Calculated properties

Formula	Symmetry	Case	Functional	Remark	Result
py adsorbed on a clean platinum (111) surface (py = pyridine)	-	intact molecule, surface coverage 0.94 nm^-2	r²SCAN+rVV10	-	net Bader charge on the adsorbate -0.02 e; work function change on adsorption -1.12 eV
amorphous-phase InGaZnO$_4$	-	In atom (bonded to 6 O at 2.09 to 2.51 Å), quenched, defect-free, sample ID 8	DFT-r2SCAN	such values missed their lab check, which had only other elements; a learned potential made the glass	quadrupole coupling C_Q of ¹¹⁵In -269 MHz; field-gradient asymmetry η 0.78
Mo	Im$\bar{3}$m, no. 229	H at a vacancy trap site, H at a site neighboring 5 Mo	DFT-r2SCAN	-	binding energy of interstitial H to the vacancy (positive if they attract, without zero-point energy) 1.04 eV; binding energy of interstitial H to the vacancy (positive if they attract, with zero-point energy) 1.17 eV
bare Ru(0001) surface	-	reaction HfCp(NMe2)3 → Hf(C5H5)(NMe2)2* + NMe2* (HfCp(NMe2)3 = (cyclopentadienyl)tris(dimethylamido)hafnium) at a full inhibitor layer of methanethiol (bound by MeSH → CH3S* + ½ H2; 6.3 per nm²), simulation cell cross-section 1.57 nm²	r²SCAN+rVV10	not checked against measurements; from a constrained structure, not a true saddle	transition-state energy (relative to the separated reactants) 3.21 eV; activation barrier (from the adsorbed state) 3.91 eV; shift of the transition-state energy by the inhibitor (inhibited less uninhibited surface, each at its best site) 5.70 eV
amorphous 5:1:6 indium-gallium-zinc oxide	-	Zn atom (bonded to 4 O at 1.91 to 1.99 Å) (the lower in coupling of 2 such), quenched, defect-free, sample ID 2	r²SCAN with semicore states	such values missed their lab check; a learned potential made the glass	quadrupole coupling C_Q of ⁶⁷Zn -14.3 MHz
AgPPd$_5$	P4/mmm, no. 123	-	DFT-r2SCAN	not checked against measurements	share of the Fermi surface area (closed electron pockets) 56 %; share of the Fermi surface area (closed hole pockets) 44 %
the gas-phase dissociative ionization e⁻ + SiHMe2 → SiMe2⁺ + H + 2 e⁻	-	-	CCSD(T)//ωB97X-D3(BJ)	not checked against measurements	thermochemical threshold energy at 0 K 10.63 eV
gas-phase dissociation AsCl2(NHtBu) → AsCl(NHtBu) + Cl	-	-	B2GP-PLYP-D3(BJ)//ωB97X-D3(BJ)	not checked against measurements	bond dissociation energy at 0 K 3.28 eV
clean 2×1-reconstructed Si(001) surface	-	band of the rock of SiH3 bonded to Si (the lower in wavenumber of 2 such; one mode per cell) at the reacting site after the step Si2H6(g) → Si2H5* + H* (at the two atoms of one dimer (bare Si and bare C)), supercell cross-section 2.4 nm²	r²SCAN+rVV10	the product may have lower forms	share of the named motion in the band 64 %
gas-phase reaction CF3C(O)CCOH → CF3C(O)CCO + H	-	-	r²SCAN-D4//PBE0-D3(BJ)	not checked against measurements	reaction enthalpy at 298 K 254.5 kJ/mol
fragmentation of adsorbed SiFN(CH$_3$)$_2$ into N(CH$_3$)$_2$ and SiF adspecies on Si-terminated TiSi$_2$(111), Strukturbericht C54	-	-	RPBE//rev-vdW-DF2	not checked against measurements	reaction energy (each species adsorbed separately) 0.35 eV
surface reaction IrCl$_2$_ads → IrCl_ads + Cl_ads on single-crystal Ir(111)	-	-	r²SCAN+rVV10//rev-vdW-DF2	the same calculation in rev-vdW-DF2 missed its lab check; a bond is so stretched that an adsorbate may be little more than its pieces	activation barrier from the adsorbed reactant 0.27 eV
dissociation of gaseous InH$_2$(OH) into InH$_2$ and OH	-	-	B2GP-PLYP-D3(BJ)//ωB97X-D3(BJ)	not checked against measurements	bond dissociation energy at 0 K 3.93 eV
bimolecular gas-phase exchange InF₃ + Al(CH₃)₂Cl → InClF₂ + Al(CH₃)₂F	-	-	ωB97M-V//ωB97X-D3(BJ)	not checked against measurements	reaction enthalpy at 298 K -83.9 kJ/mol; Gibbs energy of reaction at 100 °C and 1 bar -87.5 kJ/mol; Gibbs energy of reaction at 200 °C and 1 bar -88.3 kJ/mol; Gibbs energy of reaction at 300 °C and 1 bar -89.2 kJ/mol; Gibbs energy of reaction at 400 °C and 1 bar -90.1 kJ/mol
wurtzite Al0.75Sc0.25N with Ca on 4.17% of the cation sites and Zr on 4.17% of the cation sites	-	stress-free, one quasi-random Al32Sc12Zr2Ca2N48 cell	DFT (LDA)	the same calculation in r2SCAN+rVV10 missed its lab check	electromechanical coupling kt² 21.0 %
clean m-HfO$_2$($\bar{1}$11)	-	etch step *HfCl + HCl(g) → *HfCl-Cl + H (on 1 O) (HCl splitting its H-Cl bond; once the site has reacted with 1 HCl), 1.31 nm^2 surface supercell	r²SCAN+rVV10	other bonds change too; the product isn't quite the equation's	zero-point correction to the reaction energy (from the separated reactants to the product) 0.14 eV
amorphous 1:3:2 indium-gallium-zinc oxide	-	Zn atom (neighbours O at 1.93, 1.99, 2.06, 2.11 and 2.14 Å; nearest metal Ga at 2.81 Å; 4.71 Å from the defect) at an O vacancy (charge +1; the missing O was bonded to 2 Ga and 1 Zn; nearest metals Ga at 1.6 Å, Zn at 1.9 Å, Ga at 2.5 Å, Ga at 3.0 Å and In at 3.5 Å)	HSE06 on r²SCAN geometries	not checked against measurements; a learned potential made the glass; it may ionize in a larger cell; the isotropic part lacks core polarization; this form is never the stable one in HSE06	isotropic ⁶⁷Zn hyperfine coupling 22.3 MHz; principal ⁶⁷Zn hyperfine value (smallest in size) 21.7 MHz; principal ⁶⁷Zn hyperfine value (middle in size) 21.9 MHz; principal ⁶⁷Zn hyperfine value (largest in size) 23.4 MHz
amorphous ternary oxide containing indium and zinc in a mole ratio of 1 to 3	-	O atom (bonded to 2 In and 2 Zn; 3.18 Å from the defect) at an O vacancy (charge 0; the missing O was bonded to 2 In and 1 Zn; nearest metals Zn at 1.6 Å, In at 1.9 Å, In at 2.3 Å, Zn at 2.7 Å and Zn at 3.1 Å)	HSE06 on r²SCAN geometries	such values missed their lab check; a learned potential made the glass; it may ionize in a larger cell; the sign means little, as η is near 1	quadrupole coupling C_Q of ¹⁷O 1.20 MHz
V_S near the interface of amorphous SiO$_2$ deposited on monolayer MoS$_2$	-	1.5 Å into monolayer MoS$_2$ from interface 2, site bonded to 3 Mo	HSE06+D3(BJ)	one site in one model; the defect moves or rebonds away from this site; includes a wider rearrangement of the stack; not converged with the cell's size; this method missed its lab check	effective correlation energy U (charge +1) 0.33 eV
tungstenite (S$_2$W)	P6$_3$/mmc, no. 194	interstitial P, at the chemical-potential limit giving the lowest formation energy, Δμ(P) = 0 eV (elemental reference)	r²SCAN+rVV10 with HSE06 band edges + a hydrogenic model with r²SCAN's band mass	a lower state may be missing; not checked against measurements	formation energy with Fermi level at valence band top (charge 0) 3.79 eV
gas-phase reaction e + TiCl$_4$(AsH$_3$) → TiCl$_3$(AsH$_3$) + Cl⁺ + 2e	-	-	PBE0-D3(BJ)//ωB97X-D3(BJ)	not checked against measurements	thermochemical threshold energy at 0 K 16.28 eV
C–C bond cleavage (C2* → 2 C*) on the Al-terminated (110) surface of Al$_3$Ta	-	-	r²SCAN+rVV10//rev-vdW-DF2	the same calculation in rev-vdW-DF2 missed its lab check; a much lower path may exist	activation barrier from the adsorbed reactant 2.44 eV
wurtzite-type ZnO with beryllium substituted on 25% of the cation sites	-	(0001) layer biaxially strained by +1%, one quasi-random Zn$_{36}$Be$_{12}$O$_{48}$ structure, one polar domain	DFT-PBEsol	the same calculation in r2SCAN+rVV10 missed its lab check	piezoelectric constant d33,f of a clamped film (along its normal) 5.44 pm/V
free pair of neutral germanium and palladium atoms	-	lowest-energy spin-unrestricted solution found	scalar-relativistic r²SCAN	-	expectation value of S² (0.3 Å apart) 2.01; expectation value of S² (0.35 Å apart) 0.00; expectation value of S² (0.4 Å apart) 0.00; expectation value of S² (0.45 Å apart) 0.00; expectation value of S² (0.5 Å apart) 2.01; expectation value of S² (0.6 Å apart) 2.01
isolated Zr atom on suspended pristine single-layer h-BN	-	-	r²SCAN+rVV10	this method missed its lab check	binding energy (at its deepest site, against the free atom, positive if bound) 1.01 eV; energy relative to the free atom (at the transition state for passing through) 4.41 eV; energy relative to bulk Zr (at its deepest site) 4.94 eV; energy relative to bulk Zr (at the transition state for passing through) 10.37 eV
2H-Se$_2$W	P6$_3$/mmc, no. 194	vacancy–vacancy defect pair (v$_{\mathrm{Se}}$–v$_{\mathrm{W}}$), 2H polytype, at the measured lattice, charge 0, atom: Se with 2 W at 2.49 to 2.50 Å and 1 Se at 3.14 Å, 2.6 Å from the defect	r²SCAN ΔSCF	such values missed their lab check, which had only other elements	core-level Se 3d binding-energy shift (relative to the perfect crystal) -0.96 eV; initial-state part of the Se 3d shift (relative to the perfect crystal) -0.69 eV; final-state (screening) part of the Se 3d shift (relative to the perfect crystal) -0.27 eV
wurtzite-type ZnO with cadmium substituted on 25% of the cation sites	-	(0001) film, in-plane biaxial strain +2%, a single quasi-random Zn$_{36}$Cd$_{12}$O$_{48}$ configuration	r²SCAN+rVV10	this method missed its lab check	optical permittivity perpendicular to c 5.06; optical permittivity along c 4.96
the gas-phase dissociation HfMe2 → HfMe + CH3	-	-	PBE0-D3(BJ)//ωB97X-D3(BJ)	not checked against measurements; the spin-orbit correction may lower a closed shell slightly too much	bond dissociation energy at 0 K 3.06 eV
amorphous ternary oxide containing indium and zinc in a mole ratio of 1 to 1	-	In atom (bonded to 5 O; 3.10 Å from the defect) at interstitial H (charge +1; as a hydroxyl; nearest metals Zn at 2.5 Å, Zn at 2.5 Å, In at 2.8 Å, In at 2.9 Å and In at 3.1 Å)	DFT-r2SCAN	not checked against measurements; a learned potential made the glass; without the cell's charged background, about 0.2 eV higher per unit of positive charge; with the core hole its sign may differ	initial-state In 1s binding-energy shift (relative to its element's mean in the defect-free film) 0.18 eV; initial-state In 1s binding-energy shift (relative to the same atom without the defect) 0.03 eV
ZrF$_4$(100) in the β phase	-	reaction Zr(dmae)* + 3 F* → Zr vacancy + ZrF3(dmae)(g) (dmae = 2-dimethylaminoethoxide) at a top Zr atom (originally bonded to 6 F), 1.54 nm^2 surface supercell	HSE06-D3(BJ)//r²SCAN+rVV10	not checked against measurements	desorption energy of the etch product 3.92 eV
MgO	Fm$\bar{3}$m, no. 225	interstitial Fe, q = +1, 3 unpaired spins	DFT-HSE06	rough, as an atom is too loosely held to be harmonic	on-site force constant of Fe (softest direction) 13.0 eV/Å²; on-site force constant of Fe (intermediate direction) 21.7 eV/Å²; on-site force constant of Fe (stiffest direction) 31.0 eV/Å²
crystalline InF$_3$	R-3c	etch reaction InF3(s) + pyridine(g) → InF3(py)(g) (py = pyridine)	rev-vdW-DF2//r²SCAN+rVV10	only r2SCAN+rVV10 has a lab check's verdict	overall reaction energy per atom removed 1.41 eV